Computed values

Within DFT-PBEsol, P substituting for O (next to 2 Ni) in La2NiO4 [Cmce] (12.5% P) is found to have a density of states within about 0.4 eV of the Fermi energy of 0.403 states/eV per atom, a spin polarization P close to the Fermi level of -20.97 %, a cell spin magnetic moment of 1.275 μ_B and a maximum site-projected spin moment of 0.406 μ_B.
Within DFT-r2SCAN, Al3Co2Mn [P4/mmm, no. 123] is found to have a density of states within about 0.4 eV of the Fermi energy of 0.403 states/eV per atom, a spin polarization P close to the Fermi level of -29.90 % and a maximum site-projected spin moment of 2.502 μ_B.